Computed values

reaction SiCl* → Cl* + Si* on Si-terminated NbSi2(10-12) precovered with 3.9 N per nm², simulation cell of 1.53 nm² in the surface plane
functional: rev-vdW-DF2
remark: the layer has a lower arrangement that the search missed; the surface itself rearranges; the search may have missed a lower arrangement of the layer
transition-state Si–Cl bond length for the bond being broken: 2.62 Å
transition-state imaginary-mode wavenumber with immobile slab atoms, sign dropped: 72 cm^-1
net QTAIM charge on the adsorbate in the transition state: -0.54 e
ΔE_ZPE‡ for the forward reaction: -0.02 eV